Calculated properties

## WSe2, sheet, two layers, turned 180°, Se over a hollow
PBE results
E_vac − E_CBM: 3.50 eV

## MoSTe [P63mc]
GW (G₀W₀@PBE) results
computed energy band gap: 0.66 eV

## MoTe2 (molybdenum(IV) telluride), freestanding sheet, two layers, turned 180°, Te over Mo
PBEsol results
computed energy band gap: 0.93 eV

## monoclinic Mg6SSe5 [Cm, #8]
PBEsol results
CBM effective mass: 0.20 m₀

## cubic RbSnBr3 (rubidium tin tribromide) [Pm-3m, #221]
r²SCAN results
harmonic mean of the directional hole effective masses: 0.067 m₀

## monoclinic GeSi3TaW [Cm, #8]
LDA results
remark: doubtful: it includes the strain energy of another functional's geometry
heat of formation: -0.37 eV atom⁻¹

## trigonal Au6BrIP2Rb2 [P3m1, #156], 1 + 1 superlattice
PBEsol results
remark: doubtful
average bond length from I to its 3 closest atoms: 2.817 angstrom

## perovskite AlCTi3
LDA results
density of states N(E) averaged over approximately EF ± 0.4 eV: 0.652 states/eV per atom

## tetragonal AlC2InTi6 [P4/mmm, #123], 1 + 1 superlattice
r²SCAN results
density of states N(E) averaged over approximately EF ± 0.4 eV: 0.641 states/eV per atom

## Sn2STe [Pm]
PBE results
computed energy band gap: 0.27 eV

## monoclinic AsBa2Br2P [Pc, #7], 2 + 2 superlattice
PBEsol results
average bond length from As to its 2 closest atoms: 2.740 angstrom
average bond length from P to its 2 closest atoms: 2.706 angstrom

## monoclinic AlGaO3 [Cm, #8]
SevenNet-l3i5 (machine-learned potential) results
volume: 10.3 A^3/atom

## hexagonal AgCo3 [P63/mmc, #194]
PET-OMat-S (machine-learned potential) results
elastic stiffness coefficient c44: 57.47 GPa
frequency of the highest optical mode at Γ in the computed cell: 243.8 cm⁻¹
Voigt-Reuss-Hill Poisson ratio ν_VRH: 0.386
longitudinal acoustic velocity (polycrystalline average): 4.566 km/s
transverse wave speed cT in a polycrystalline solid: 1.968 km/s
θD from the mean sound velocity: 283.5 K

## rhombohedral CoPd [R-3m, #166], 1 + 1 superlattice
PBE results
ρ × λ (directional average): 6.498 10⁻¹⁶ Ω m²
basal-plane ρλ: 5.941 10⁻¹⁶ Ω m²
(ρλ)_c: 8.002 10⁻¹⁶ Ω m²

## trigonal InN3Sc2 [P3m1, #156]
SevenNet-l3i5+D3(BJ) (machine-learned potential) results
volume: 14.8 A^3/atom

## Cl2InY, freestanding sheet, two layers, parallel, Cl over Cl
LDA (VWN) results
density of states N(E) averaged over approximately EF ± 0.2 eV: 0.981 states/eV per atom